According to r2SCAN-D4//ωB97X-D3(BJ), the gas-phase reaction e + TeI₄ → TeI₃ + I⁺ + 2e (remark: not checked against measurements) has a thermodynamic threshold (T = 0 K) of 11.42 eV.
According to GGA-PBEsol, rutile TiO2 with 1 Al for Ti and 1 interstitial H in 8 formula units (lowest arrangement found, stress-free, space group P1, the ideal rutile cell's axes a ≤ b, single domain at 0 K and fixed strain) (remark: the same calculation in r2SCAN+rVV10 missed its lab check; undoped rutile TiO2 comes out much too soft) has a ⟨εs⟩ of 120, a static dielectric tensor component εaa of 85.1, a static dielectric constant along b of 96.8 and a static permittivity parallel to the c axis of 179.